rev-vdW-DF2 gives PCl3 (phosphorus trichloride) (P63) an enthalpy of formation of -0.8 eV/atom.

GGA-PBE gives ordered Hf0.25Zr0.25Ti0.5N (Pmmm) (+1.6% biaxial strain in (010), no Poisson relaxation) a N(E) within ~0.2 eV of E_F of 0.432 states/eV per atom, a total energy per atom referenced to zero strain of 10.71 meV atom⁻¹ and a mean in-plane stress (negative in compression) of 9.616 GPa.

GGA-PBEsol predicts that FeCrB2 (Pmc21) has an enthalpy of formation of -0.5 eV/atom.

WC gives ordered Cd0.5Zn0.5S0.75Se0.25 (P3m1) (remark: doubtful: it includes the strain energy of another functional's geometry) an enthalpy of formation of -0.7 eV/atom.

DFT-LDA gives Cu2SnO4 (Fd-3m) a total magnetic moment per atom of 0.0 μ_B/atom.

SevenNet-0 (machine-learned potential) predicts that ordered Na0.5Li0.5TaO3 (Pmm2) (remark: without LO-TO splitting) has a highest optical phonon frequency at Γ of 846 cm⁻¹.

SCAN gives CSiO4 (P21) a calculated direct gap E_g,dir of 7.031 eV.

GGA-PBEsol gives Ni2BaP2 (I4/mmm) (-2% equibiaxial strain in (001)) a N(E) within ~0.2 eV of E_F of 0.742 states/eV per atom, a total energy per atom referenced to zero strain of 4.625 meV atom⁻¹ and a mean in-plane stress (negative in compression) of -1.938 GPa.